At the r2SCAN+rVV10 and r2SCAN level, LiB2N2H11 [P21/c] shows a strongest infrared line of 2252 cm-1, a strongest infrared line's intensity of 383 km/mol, a total infrared intensity of 5878 km/mol and a highest polar longitudinal frequency of 3511 cm-1.